Task: estimate the HSE06 hybrid DFT result for cubic BiRhS (P213).
Answer: computed smallest direct gap 1.318 eV

Task: estimate the PBEsol+SOC result for cubic Pt6SbSn (Fm-3m).
Answer: density of states within about 0.2 eV of the Fermi level 0.514 states/eV per atom

Q: What does PET-OMat-S+D3(BJ) (machine-learned potential) give for cubic CH4 (I-43m) (at 2 GPa) (remark: without LO-TO splitting)?
A: The highest zone-center phonon is 3116 cm-1.

Q: What does WC give for monoclinic CaGaPt2Sr (C2) (remark: doubtful: it includes the strain energy of another functional's geometry)?
A: The energy of mixing from Ca2Pt2Ga and Sr2Pt2Ga in the Immm structure is 8.287 meV/atom.

Q: What does HSE06 hybrid DFT give for hexagonal CN4Nb4Ta (P-6m2)?
A: The density of states within about 0.2 eV of the Fermi level is 0.199 states/eV per atom.

Q: What does rVV10 give for TiGeS2Se2 (P-3m1)?
A: The elastic constant C33 is 40.52 GPa, the elastic constant C44 is 6.40 GPa and the Poisson's ratio (Hill average) is 0.303.

Q: What does rVV10 give for monoclinic S8SnTi2Zr (Cm)?
A: The volume is 21.9 Å³/atom.

Q: What does r2SCAN meta-GGA give for orthorhombic CsCuO2 (Cmcm)?
A: The lowest optical phonon at the zone centre (negative if imaginary) is 54.52 cm⁻¹, the mean lattice thermal conductivity at 300 K is 4.945 W/(m K) and the mean lattice thermal conductivity at 300 K with a single isotope of each element is 4.998 W/(m K).